At the GGA-PBEsol level, the gold impurity atom on the (111) facet of copper (Fm-3m) (Au substituting for an edge Cu atom of the close-packed B-type step (triangular microfacet) on unreconstructed vicinal (332), terrace width 11.7 Å, one Au per 7.6 Å of step) shows a height relative to the unrelaxed step edge of 0.03 Å, an in-plane offset Δx from the unrelaxed step edge in the step-down direction of 0.01 Å and a closest Au-Cu contact of 2.57 Å.